Calculated properties

| Formula | Symmetry | Method | Result |
|---|---|---|---|
| CaPdSi | P4/nmm | GAM | density of states within about 0.2 eV of the Fermi energy 0.611 states/eV per atom |
| LaAuZn3 | I4mm | optB86b-vdW | density of states within about 0.2 eV of the Fermi energy 0.717 states/eV per atom |
| TiW | Imma | HSE06 | density of states within about 0.2 eV of the Fermi energy 0.821 states/eV per atom; average v_F 4.142 10⁵ m/s |
| NbSi6W2 | C222 | LDA | density of states within about 0.2 eV of the Fermi energy 0.242 states/eV per atom |